First-principles data

At the LDA level, planar-constrained hexagonal h-AlN with 8.33% of the cations replaced by Ga and 8.33% by Y (cell and ions relaxed to zero stress, single Al40Ga4Y4N48 SQS cell) (remark: not checked against measurements) shows a relative energy (wurtzite phase = 0) of 207.9 meV per formula unit.
At the r²SCAN+rVV10 level, rock-salt ZnO doped with 8.33 at.% Mn (cation basis) (cell and ions relaxed to zero stress, single Zn44Mn4O48 SQS cell) (remark: this method missed its lab check; a structure has almost no gap, so the k-mesh may be too coarse) shows a relative energy (wurtzite phase = 0) of 135.0 meV per formula unit.
According to r²SCAN+rVV10, planar-constrained hexagonal h-GaN with 12.5% of the cations replaced by Ca and 12.5% by Ge (cell and ions relaxed to zero stress, single Ga36Ca6Ge6N48 SQS cell) (remark: not checked against measurements) has a relative energy (wurtzite phase = 0) of 398.9 meV per formula unit.
At the r²SCAN+rVV10 level, rs-AlN with 16.7 cation% Li and 16.7 cation% Ta (cell and ions relaxed to zero stress, single Al32Li8Ta8N48 SQS cell) (remark: this method missed its lab check) shows a relative energy (wurtzite phase = 0) of -18.0 meV per formula unit.
According to LDA, planar-constrained hexagonal h-GaN with 8.33% of the cations replaced by Mg and 4.17% by Ta (cell and ions relaxed to zero stress, single Ga42Mg4Ta2N48 SQS cell) (remark: not checked against measurements) has a relative energy (wurtzite phase = 0) of 384.0 meV per formula unit.
According to LDA, sphalerite-type Al0.67Sc0.33N with 8.33% Si occupancy of the cation sites and 8.33% C occupancy of the anion sites (cell and ions relaxed to zero stress, single Al28Sc16Si4C4N44 SQS cell) (remark: not checked against measurements) has a relative energy (wurtzite phase = 0) of 104.7 meV per formula unit.
According to r²SCAN+rVV10, beryllium and tin co-doped zinc blende AlN, 8.33 at.% Be and 8.33 at.% Sn on the cation sublattice (cell and ions relaxed to zero stress, single Al40Be4Sn4N48 SQS cell) (remark: not checked against measurements) has a relative energy (wurtzite phase = 0) of 21.3 meV per formula unit.
At the r2SCAN level, zinc blende AlN with In on 8.33% of the cation sites and Y on 8.33% of the cation sites (stress-free, one quasi-random Al40In4Y4N48 cell) (remark: not checked against measurements) shows a relative energy (wurtzite phase = 0) of 52.9 meV per formula unit.
At the HSE06 on r²SCAN+rVV10 geometries level, rock salt Al0.67Sc0.33N with As on 4.17% of the anion sites (cell and ions relaxed to zero stress, single Al32Sc16N46As2 SQS cell) (remark: the same calculation in r2SCAN+rVV10 missed its lab check) shows a relative energy (wurtzite phase = 0) of 207.8 meV per formula unit.
According to r2SCAN, Cd-doped layered hexagonal ZnS (16.7% of cation sites, layers held flat) (cell and ions relaxed to zero stress, single Zn40Cd8S48 SQS cell) (remark: not checked against measurements) has a relative energy (wurtzite phase = 0) of 318.8 meV per formula unit.
According to LDA, planar-constrained hexagonal h-ZnO with 16.7% of the cations replaced by Li and 16.7% by Ga (cell and ions relaxed to zero stress, single Zn32Li8Ga8O48 SQS cell) (remark: not checked against measurements) has a relative energy (wurtzite phase = 0) of 79.7 meV per formula unit.
According to r²SCAN+rVV10, planar-constrained hexagonal h-GaN with 25% of the cations replaced by Mg and 8.33% by W (cell and ions relaxed to zero stress, single Ga32Mg12W4N48 SQS cell) (remark: not checked against measurements) has a relative energy (wurtzite phase = 0) of 257.8 meV per formula unit.